formula	symmetry	case	method	mean relative phonon linewidth at 300 K (BTE, r2SCAN+U, one element's mass changed) [%]	off-diagonal fraction of the phonon thermal conductivity at 300 K in an r2SCAN+U BTE calculation with the mass of one atomic species changed [%]	proportion of heat-carrying phonon scattering caused by 4-phonon interactions at 300 K (Peierls-Boltzmann equation, r2SCAN with a Hubbard U correction, one element assigned a different mass) [%]	phonon MFP at 50% κL accumulation at 300 K from the r2SCAN+U BTE with the atomic mass of one element modified [nm]
CuZn4O5	I-4	temperature: 300, mass of: Cu, mass: 20.0	Boltzmann equation in r²SCAN+U, with Cu's mass set to 20	4.70	9.00	20.0	23.3
spinel Ni2GeO4	-	temperature: 300, mass of: Ge, mass: 28.1	Boltzmann equation in r²SCAN+U+rVV10, with Ge's mass set to 28.1	0.87	1.32	2.7	198.0
PdCuO2	Pmna	temperature: 300, mass of: O, mass: 48.0	Boltzmann equation in r²SCAN+U, with O's mass set to 48	0.48	0.48	8.3	88.3
VO	Pmmn	temperature: 300, mass of: O, mass: 4.0	Boltzmann equation in r²SCAN+U, with O's mass set to 4	0.69	0.10	11.4	131.8
SnNiO3	R3c	temperature: 300, mass of: Sn, mass: 195.1	Boltzmann equation in r²SCAN+U, with Sn's mass set to 195.1	1.21	1.17	2.5	167.9